First-principles data

Within HSE06-D3(BJ)//r²SCAN+rVV10, MoO2Cl2 adsorbed on a full inhibitor layer of 3-hexyne (bound by hexyne + H* → C6H11*; 2.5 per nm²) on amorphous HfO2 surface bearing 6.7 OH groups per nm² (lateral cell area: 1.19 nm²) (remark: not checked against measurements; one patch of a glass that a learned potential made) is found to have a molecular ΔE_ads (negative for binding) of -0.50 eV. Within a mean-field microkinetic model on RPBE//rev-vdW-DF2 (worse than guessing on published processes), thermal CoSi ALD with the precursor [Co(tmeda)Cl2] pulsed before the co-reactant SiH3CH3 on the mixed Co–Si termination of CoSi(100) (doses: 10 Pa for 2 s then 100 Pa for 10 s, with 5 s purges, tmeda: tetramethylethylenediamine) (remark: this model missed its lab check; growth from the precursor alone may be false; the precursor already loosens a ligand as it lands; the model has no sink for the precursor's carbon, so any that stays limits growth; some by-products' volatility is assumed; self-limited growth, off the film's composition) is found to have a net Co deposition per ALD cycle at 100 °C of 6.5 atoms/nm² and a net Si deposition per ALD cycle at 100 °C of 13 atoms/nm². Within PBEsol on r²SCAN geometries, iron incorporated on the aluminum sublattice in ruthenium monoaluminide (space group Pm-3m, no. 221) (remark: not checked against measurements) is found to have a heat of solution of iron (references: bulk Fe and bulk Al) of 1.37 eV. the reaction CH3CH(CH2)OH* → CH3C(CH2)OH* + H* on Cu(111) was studied in harmonic transition-state theory on RPBE//rev-vdW-DF2, where its 200 °C forward rate constant, log10(k/s⁻¹) equals 4.9, its 300 °C forward rate constant, log10(k/s⁻¹) equals 6.4, its 400 °C forward rate constant, log10(k/s⁻¹) equals 7.5 and its log10 of the reverse rate coefficient in s⁻¹ per surface site at 300 °C, for unit coverages of the reacting species equals 3.8. Within ωB97M-V without VV10//ωB97X-D3(BJ), gaseous BOF (name: fluorooxoboron) (remark: not checked against measurements) is found to have an isotropic static electronic polarizability of 2.51 Å³. A cobalt interstitial in 4H-carborundum (total magnetic moment 1 μB for q = 0 and 0 μB for q = -1) was studied in HISS (remark: one charge is never the lowest (negative U); such values missed their lab check), where its Franck–Condon shift d_FC in charge state 0, from the geometry of charge state -1 equals 0.39 eV, its Huang–Rhys factor in charge state 0, starting from the geometry of charge state -1 equals 5.7, its effective vibrational energy ħΩ of the charge 0 state along the 0/-1 configuration coordinate equals 61 meV, its Franck–Condon shift d_FC in charge state -1, from the geometry of charge state 0 equals 0.37 eV, its Huang–Rhys factor in charge state -1, starting from the geometry of charge state 0 equals 5.3 and its effective vibrational energy ħΩ of the charge -1 state along the 0/-1 configuration coordinate equals 61 meV. Within r²SCAN on r²SCAN+rVV10 geometries, Sr-doped 180° (010) domain wall (Sr on the Hf site) in the polar orthorhombic Pca2_1 phase of HfO2 (Pbca-like wall, tetragonal mode reversed, polar layers in registry, charge state -2, defect at (0, 0, 0) in the nonpolar parent cell, one defect per 53 Å² of wall, wall motion with O passing through the cation plane) (remark: not checked against measurements; uncorrected for its images' field, which can attract the wall) is found to have an activation energy for the domain wall to step through the defect (easier direction) of 0.890 eV, an E_a for the wall step through the defect, harder direction of 0.972 eV, an overall barrier to wall passage through the defect, lower-barrier direction of 1.006 eV and an overall DW propagation barrier across the defect site (harder direction) of 1.114 eV. Within RPBE ΔSCF on r²SCAN+rVV10 geometries, an O atom (in C4O4W; bonded to C and W) of the adsorbed product of the step W(CO)5* → W(CO)4* + CO* (earlier: W(CO)6 dissociates at its bond to CO) on bare Mo(110) slab (adsorbate coverage of 0.89 per nm²) (remark: its lab check passed, but had no case like this; the product may have lower forms) is found to have an O 1s binding energy (referenced to the Fermi level, calibrated to one measured line) of 531.08 eV. Within HSE06 on r²SCAN+rVV10 geometries, wurtzite Al0.75Sc0.25N with 8.33% B on the cation sublattice (film orientation (0001), +3% biaxial strain, single quasi-random Al32Sc12B4N48 supercell, lowest unconstrained path located for switching 48 formula units) is found to have a calculated band-gap energy (at the transition state) of 3.60 eV. A Hf atom (in C9H17HfN2; bonded to 2 N and 5 C, and to 2 Si of the surface) of the adsorbed product of the step HfCp(NMe2)3 → Hf(C5H5)(NMe2)2* + NMe2* on bare Si(100) in the p(2×2) buckled-dimer reconstruction (adsorbate coverage of 0.85 per nm²) was studied in HSE06 ΔSCF on r²SCAN+rVV10 geometries (remark: not checked against measurements; the product may have lower forms; less sure, as electrons probably drifted into a level that the hole pulls down; less sure for a transition metal in a compound), where its hafnium 4f7/2 binding energy minus that of hafnium bonded to 3 nitrogen and 5 carbon atoms in gaseous HfCp(NMe2)3 equals 0.63 eV. Within rev-vdW-DF2, the reaction Rh(Me-amd)* + H* → Rh* + HMe-amd* on Si-terminated MnP-type RhSi(011) (axes b < a < c) (HMe-amd: N,N'-dimethylacetamidine, Me-amd: N,N'-dimethylacetamidinate) (remark: the saddle is only one stage's, and another may be higher; DFT didn't follow the whole path) is found to have a Rh-N bond length in the transition state (breaking bond) of 2.18 angstrom, a d_TS(N-H), forming bond of 1.50 angstrom, a ν‡ (magnitude of the imaginary frequency, fixed slab) of 724 cm⁻¹, a q_ads(TS), net Bader charge of -0.76 e and a zero-point vibrational energy correction to the forward reaction barrier of -0.06 eV. Within r²SCAN+rVV10 on rescaled rev-vdW-DF2 geometries, As in place of one Si atom 0.6 Å below the Si-terminated hexagonal MoSi2(10-11) surface (remark: the same calculation in rev-vdW-DF2 missed its lab check on pure metals) is found to have a ΔE for host + AsH3(g) → host with As in place of one Si + 3/2 H2(g) + Si(s) of -1.07 eV and an energy change on moving the impurity to this site from an equivalent site 4.5 Å below the surface of -1.36 eV.